{"formula": "ferroelectric LiTaO3", "sg": "R3c", "case": "neutral O vacancy, 40-atom cell", "xc": "WC", "theoretical widest gap near the Fermi level [eV]": 2.949, "theoretical gap between filled and empty levels [eV]": 0.443, "observed": "undoped LiTaO3 (R3c): band gap = 4.7 eV"}
{"formula": "rutile GeO2", "sg": "P42/mnm", "case": "neutral O vacancy, 24-atom cell", "xc": "HSE06@PBE", "theoretical widest gap near the Fermi level [eV]": 1.881, "theoretical gap between filled and empty levels [eV]": 1.881, "observed": "undoped GeO2 (rutile, P42/mnm): band gap = 4.68 eV"}
{"formula": "hexagonal ordered Hg0.5Cd0.5S", "sg": "P6_3mc, #186", "xc": "HSE06", "theoretical widest gap near the Fermi level [eV]": 1.193, "theoretical gap between filled and empty levels [eV]": 1.193}
{"formula": "LaScAl2O6", "sg": "Imm2", "xc": "r²SCAN", "theoretical widest gap near the Fermi level [eV]": 4.163, "theoretical gap between filled and empty levels [eV]": 4.163}
{"formula": "ordered GeS0.5Se0.5", "case": "sheet", "xc": "revPBE", "theoretical widest gap near the Fermi level [eV]": 1.091, "theoretical gap between filled and empty levels [eV]": 1.091}
{"formula": "rhombohedral ordered LiCl0.5Br0.5", "sg": "R-3m, #166", "case": "neutral chlorine on the bromine site, 28 atoms per supercell", "xc": "HSE06+D3(BJ)", "theoretical widest gap near the Fermi level [eV]": 6.379, "theoretical gap between filled and empty levels [eV]": 6.379}
{"formula": "rhombohedral Al2YLaO6", "sg": "R32, #155", "case": "neutral aluminum on the lanthanum site, 40 atoms per supercell", "xc": "TPSS", "theoretical widest gap near the Fermi level [eV]": 4.316, "theoretical gap between filled and empty levels [eV]": 4.316}
{"formula": "tetragonal ordered Ba0.5Sr0.5TiO3", "sg": "I4mm, #107", "case": "neutral oxygen vacancy (5-fold site), 30 atoms per supercell", "xc": "PBE", "theoretical widest gap near the Fermi level [eV]": 1.759, "theoretical gap between filled and empty levels [eV]": 0.000, "observed": "Ba0.5Sr0.5TiO3 (alloy, Pm-3m): optical gap = 3.05 eV (film, spin-coated at 5500 rpm on Si, annealed at 850 C, Tauc plot from reflectance)"}